Calculated properties

Calculations on ZrFe4Pt [F-43m] with r2SCAN meta-GGA yield a magnetic moment of 1.63 μB per atom.
Calculations on Rb4ZnFe2GeS8 [P2] with r2SCAN meta-GGA yield a magnetic moment of 0.38 μB per atom.
Calculations on CuZnO2 [Pmma] with r2SCAN meta-GGA yield a magnetic moment of 0.00 μB per atom.
Calculations on Pr2O3 [C2/c] with r2SCAN meta-GGA (remark: 4f moments left out) yield a magnetic moment of 0.00 μB per atom.
Calculations on Ni2PdBr6 [P-31m] with r2SCAN+rVV10 yield a magnetic moment of 0.00 μB per atom.
Calculations on NaSr2Pd3Zn2 [Cmcm] with r2SCAN meta-GGA yield a magnetic moment of 0.00 μB per atom.
With r2SCAN meta-GGA, we obtain for Cs2KBiF6 [Fm-3m] a magnetic moment of 0.00 μB per atom.
With r2SCAN meta-GGA, we obtain for Li2TaF7 [R3m] a magnetic moment of 0.00 μB per atom.
Calculations on SrRh2Cu3 [P6/mmm] with DFT (PBEsol) yield a magnetic moment of 0.00 μB per atom.
Calculations on LiAlSiI4Br4 [P213] with r2SCAN meta-GGA yield a magnetic moment of 0.00 μB per atom.
With r2SCAN meta-GGA, we obtain for Ti2VC2 [C2/m] a magnetic moment of 0.00 μB per atom.
Calculations on isokite (CaMg(PO4)F) with r2SCAN meta-GGA yield a magnetic moment of 0.00 μB per atom.
With DFT (PBE), we obtain for inverse spinel NiAl2O4 [Imma] a magnetic moment of 0.00 μB per atom.
Calculations on Sr2CuFeO6 [P4/mmm] with r2SCAN meta-GGA yield a magnetic moment of 0.00 μB per atom.
Calculations on CoNiBe2 [P4/mmm] with r2SCAN meta-GGA yield a magnetic moment of 0.00 μB per atom.
Calculations on Sr2NiPoO6 [Fm-3m] with r2SCAN+U yield a magnetic moment of 0.00 μB per atom.